Task: estimate the r²SCAN result for the (101) surface of NdSF [P4/nmm] (ending in S over F, from the bulk band edges) (remark: 4f levels left out).
Answer: ionization energy 6.28 eV

Task: estimate the r²SCAN+rVV10 result for SnH5C2PO3 [Cc].
Answer: exfoliation energy 12.1 meV/Å², E_exf 15 meV per atom and monolayer ionization potential 5.68 eV